{"compound": "Mg3ZnS4", "space_group": "P-43m", "system": "Zn on Mg's site, in the growth that favours it most", "method": "r²SCAN with HSE06 band edges", "formation energy with Fermi level at valence band top (charge +2) [eV]": 0.18, "formation energy with Fermi level at valence band top (charge +1) [eV]": -0.07, "formation energy with Fermi level at valence band top (charge 0) [eV]": 0.00}